Simulation summary

crystal	symmetry	functional	result	lab value
Al2S4Te	C2/m, #12	r2SCAN+rVV10	mean atomic volume 23.2 Å3/atom	-
K2O2	Cmce, #64	r2SCAN+rVV10	ρ 2.48 g/cc; E_compound − E_competing phases -99 meV atom⁻¹; cohesive energy 3.11 eV per atom	density 2.4 g/cm³